DFT results

crystal  space group  theory  result
Ti3Fe5Ge2  R-3m  r²SCAN  calculated bandgap 0.83 eV
NiAuZn  P4mm  vdW-DF-cx  total magnetic moment per atom 0.00 μB/atom